When Zn on In's site next to Zr on In's site in bixbyite In2O3 (Ia-3) (charge +1, spin 1/2, on the In site with 6 O at a mean 2.19 Å and the In site with 6 O at a mean 2.19 Å, about C1 symmetry, nucleus: In with 6 O at 2.14 to 2.27 Å, 2.27 Å from the atom with the most spin) is calculated with PBEsol on HSE06 geometries (remark: the isotropic part lacks core polarization), the Fermi contact hyperfine parameter a of ¹¹⁵In is -63.0 MHz and the ¹¹⁵In dipolar hyperfine coupling T (A∥ = A_iso + 2T) is -1.64 MHz.